{"compound": "(011̄5)-oriented Ba₃H₂Si₂O₆ surface", "space_group": "R3̄m, No. 166", "system": "against: Si", "method": "band alignment (HSE06, as a correction to r²SCAN+rVV10)", "HSE06 electron injection barrier from Si [eV]": 3.85, "VBO relative to Si (HSE06, positive for a VBM below that of Si) [eV]": 0.94, "lower of the electron and hole barrier heights from silicon calculated with HSE06 [eV]": 0.94}
{"compound": "(010)-oriented Cd₅(SH)S₄Cl surface", "space_group": "Pmn2₁, No. 31", "system": "against: Si", "method": "band alignment (HSE06, as a correction to r²SCAN+rVV10)", "HSE06 electron injection barrier from Si [eV]": -1.37, "VBO relative to Si (HSE06, positive for a VBM below that of Si) [eV]": 2.66, "lower of the electron and hole barrier heights from silicon calculated with HSE06 [eV]": -1.37}
{"compound": "(001)-oriented alpha-lanthanum metaborate surface", "system": "against: Si", "method": "band alignment (HSE06, as a correction to r²SCAN)", "HSE06 electron injection barrier from Si [eV]": 4.00, "VBO relative to Si (HSE06, positive for a VBM below that of Si) [eV]": 2.26, "lower of the electron and hole barrier heights from silicon calculated with HSE06 [eV]": 2.26}
{"compound": "(100)-oriented B1 aluminum nitride surface", "system": "atoms: as cut, against: Si", "method": "band alignment (HSE06, as a correction to r²SCAN+rVV10)", "HSE06 electron injection barrier from Si [eV]": 5.88, "VBO relative to Si (HSE06, positive for a VBM below that of Si) [eV]": -0.85, "lower of the electron and hole barrier heights from silicon calculated with HSE06 [eV]": -0.85}
{"compound": "(101̄0)-oriented NaTlF₄ surface", "space_group": "P6₃mc, No. 186", "system": "against: Si", "method": "band alignment (HSE06, as a correction to r²SCAN+rVV10)", "HSE06 electron injection barrier from Si [eV]": -1.64, "VBO relative to Si (HSE06, positive for a VBM below that of Si) [eV]": 4.95, "lower of the electron and hole barrier heights from silicon calculated with HSE06 [eV]": -1.64}